## tetragonal InGa<sub>2</sub>SbN<sub>4</sub> (P-42m, no. 111)
PBE results
E<sub>f</sub>: 0.2 eV per atom

## RuHfSr2O6 (C2/m), +3% equibiaxial strain in (001)
PBEsol results
density of electronic states g(E) within roughly 0.2 eV on either side of the Fermi level: 0.280 states/eV per atom
near-E<sub>F</sub> spin polarization: -96.83 %
largest atomic spin magnetic moment: 1.069 μ_B
strain energy: 17.56 meV atom⁻¹
average in-plane normal stress (+ tensile, − compressive): 7.441 GPa

## beta-SrBr<sub>2</sub> (Fm-3m, no. 225)
PW91 results
G<sub>H</sub>: 9.93 GPa
Young's modulus (Voigt–Reuss–Hill average): 26.79 GPa
elastic stiffness c11: 59.30 GPa
elastic stiffness c12: 14.75 GPa
elastic stiffness c44: 5.38 GPa

## In<sub>4</sub>TeSe<sub>2</sub>S, atomically thin sheet
PBEsol results
remark: doubtful
electron affinity: 4.2 eV

## hexagonal Ni<sub>3</sub>AgCuIn (P-6m2, no. 187)
r²SCAN results
remark: doubtful
density of electronic states g(E) within roughly 0.2 eV on either side of the Fermi level: 0.606 states/eV per atom

## monoclinic SnReS<sub>4</sub> (P2/m, no. 10)
r²SCAN+rVV10 results
density of electronic states g(E) within roughly 0.2 eV on either side of the Fermi level: 0.623 states/eV per atom

## rhombohedral ScInO<sub>3</sub> (R3c, no. 161)
RPBE results
volume: 13 Å^3/atom

## rhombohedral MnCdC<sub>2</sub>O<sub>6</sub> (R-3, no. 148), in the MnFeC<sub>2</sub>O<sub>6</sub> lattice
HSE03 results
magnetization M: 0.5 Bohr magnetons per atom